Simulation summary

The (110) surface of CdSiP2 (I-42d) (18.0 Å film) was studied in r2SCAN meta-GGA, where its surface energy γ equals 0.81 J m⁻².
Within HSE12s, the (110) surface of Hf4ZrC5 (I4/mmm) (4.6 Å film) (remark: doubtful: it includes the strain energy of another functional's geometry) is found to have a surface energy γ of 1.91 J m⁻².
A (100)-oriented surface of Mo$_{2}$WNb$_{3}$ (Cmmm) (film 6.8 angstroms in thickness) was studied in HSE06 hybrid DFT (remark: doubtful: it includes the strain energy of another functional's geometry), where its surface energy γ equals 3.06 J m⁻².
A (10-10)-oriented surface of SrKSb (P6$_{3}$/mmc) (film 20.0 angstroms in thickness) was studied in PET-OMat-S (machine-learned potential), where its surface energy γ equals 0.74 J m⁻².
Within HSE06 hybrid DFT, a (10-10)-oriented surface of SnNiLa$_{3}$ (P6$_{3}$/mmc) (film 19.2 angstroms in thickness) (remark: doubtful: it includes the strain energy of another functional's geometry) is found to have a surface energy γ of 0.60 J m⁻².
Within HSE06 hybrid DFT, the (010) surface of BaO3 (Aea2) (14.3 Å film) is found to have a surface energy γ of 0.38 J m⁻².
Within GGA-PBEsol, a (0001)-oriented surface of Co$_{3}$V (P6$_{3}$/mmc) (film 18.0 angstroms in thickness) (remark: doubtful) is found to have a surface energy γ of 3.01 J m⁻².
Within r2SCAN meta-GGA, a (110)-oriented surface of CdFrI$_{3}$ (C2/m) (film 17.4 angstroms in thickness) is found to have a surface energy γ of 0.08 J m⁻².
Within r2SCAN meta-GGA, a (100)-oriented surface of Ir$_{2}$LaGeSi (I4mm) (film 16.5 angstroms in thickness) is found to have a surface energy γ of 1.61 J m⁻².
Within HSEsol, a (110)-oriented surface of cobalt pyrovanadate (C2/m) (film 9.8 angstroms in thickness) (remark: doubtful: it includes the strain energy of another functional's geometry) is found to have a surface energy γ of 0.49 J m⁻².
Within r²SCAN+SOC, a (010)-oriented surface of PdRbCsSe$_{2}$ (Imm2) (film 7.6 angstroms in thickness) (remark: doubtful: it includes the strain energy of another functional's geometry) is found to have a surface energy γ of 0.39 J m⁻².
Within r2SCAN meta-GGA, a (10-10)-oriented surface of CuAg$_{3}$ (P6$_{3}$/mmc) (film 9.7 angstroms in thickness) is found to have a surface energy γ of 0.99 J m⁻².
Within r2SCAN meta-GGA, a (010)-oriented surface of GaSrSb (Pnma) (film 9.7 angstroms in thickness) is found to have a surface energy γ of 0.71 J m⁻².
The (110) surface of Ag3Cu2 (I4/mmm) (7.9 Å film) was studied in r2SCAN meta-GGA, where its surface energy γ equals 1.16 J m⁻².
The (0001) surface of La4Zn2In (R-3m) (8.4 Å film) was studied in HSE03 (remark: doubtful: it includes the strain energy of another functional's geometry), where its surface energy γ equals 0.70 J m⁻².
Within r2SCAN meta-GGA, the (010) surface of TaNbAsP (Cm) (8.4 Å film) is found to have a surface energy γ of 2.60 J m⁻².
Within r2SCAN meta-GGA, a (010)-oriented surface of AlGa$_{2}$NAs$_{2}$ (Cm) (film 3.7 angstroms in thickness) is found to have a surface energy γ of 0.51 J m⁻².
A (100)-oriented surface of SnCuCa (P4/nmm) (film 6.7 angstroms in thickness) was studied in GGA-PBEsol, where its surface energy γ equals 0.93 J m⁻².
Within r²SCAN+rVV10, a (001)-oriented surface of Al$_{8}$Rh$_{2}$Fe (Immm) (film 16.0 angstroms in thickness) (remark: not the ground state; doubtful: it includes the strain energy of another functional's geometry) is found to have a surface energy γ of 2.03 J m⁻².
Within r2SCAN meta-GGA, the (100) surface of NiCu2Al (I4/mmm) (3.5 Å film) is found to have a surface energy γ of 1.98 J m⁻².
Within GGA-PBEsol, a (110)-oriented surface of ZnSr$_{2}$Ba$_{2}$ (I4/mmm) (film 8.7 angstroms in thickness) is found to have a surface energy γ of 0.42 J m⁻².
A (010)-oriented surface of SnCd$_{2}$Cs$_{2}$Te$_{4}$ (C2/m) (film 9.3 angstroms in thickness) was studied in SevenNet-l3i5 (machine-learned potential), where its surface energy γ equals 0.16 J m⁻².
The (010) surface of IrPTe (Pmn21) (9.8 Å film) was studied in r2SCAN meta-GGA, where its surface energy γ equals 1.31 J m⁻².
Within PET-OMat-S+D3(BJ) (machine-learned potential), a (100)-oriented surface of Cs$_{2}$GeI$_{4}$ (I4/mmm) (film 11.6 angstroms in thickness) is found to have a surface energy γ of 0.17 J m⁻².
A (001)-oriented surface of gadolinium chromite (Pnma) (film 10.5 angstroms in thickness) was studied in MACE-MPA-0+D3(BJ) (machine-learned potential) (remark: not the ground state), where its surface energy γ equals 1.99 J m⁻².
A (100)-oriented surface of HfNi$_{2}$Ge$_{2}$ (I4/mmm) (film 7.6 angstroms in thickness) was studied in SevenNet-0 (machine-learned potential), where its surface energy γ equals 1.34 J m⁻².
Within HSE06 hybrid DFT, the (11-20) surface of KClF6 (R-3) (3.7 Å film) (remark: doubtful) is found to have a surface energy γ of 0.07 J m⁻².
Within r²SCAN+SOC, the (11-20) surface of BaSr2Cu (R-3m) (4.3 Å film) (remark: doubtful: it includes the strain energy of another functional's geometry) is found to have a surface energy γ of 0.47 J m⁻².
Within r²SCAN+D3(BJ)+SOC, a (010)-oriented surface of BiAuPtBaSb (P2$_{1}$/m) (film 9.6 angstroms in thickness) (remark: doubtful: it includes the strain energy of another functional's geometry) is found to have a surface energy γ of 0.81 J m⁻².
A (11-20)-oriented surface of chromium gallium carbide (R-3m) (film 5.7 angstroms in thickness) was studied in HSE06 hybrid DFT (remark: doubtful: it includes the strain energy of another functional's geometry), where its surface energy γ equals 1.71 J m⁻².
The (100) surface of NbPtPd4 (Cmmm) (3.9 Å film) was studied in r2SCAN meta-GGA, where its surface energy γ equals 1.97 J m⁻².
A (110)-oriented surface of Hf$_{6}$N$_{5}$ (C2/m) (film 9.1 angstroms in thickness) was studied in GGA-PBEsol, where its surface energy γ equals 2.52 J m⁻².